Computed values

crystal & space group & system & theory & mean-field Néel temperature by the fit to orders [K] & Curie-Weiss temperature by the fit to orders [K] \\
\hline
Fe2WO6 & Pbcn & transition: Néel & r²SCAN+U fit to orders & 505 & -448 \\